Computed values

- monoclinic barium palladium antimonide (Ba$_3$Pd$_4$Sb$_4$) (space group C2/m): r2SCAN+rVV10 mean Ba Bader volume 27.0 Å³, mean Pd Bader volume 24.4 Å³, mean Sb Bader volume 29.9 Å³
- tetragonal gold gallium sulfide (AuGaS$_2$) (space group I$\bar{4}$2d): r2SCAN shifted to the HSE06 gap refractive index perpendicular to the c axis at 589 nm 3.03, RI at 589 nm (along c) 2.83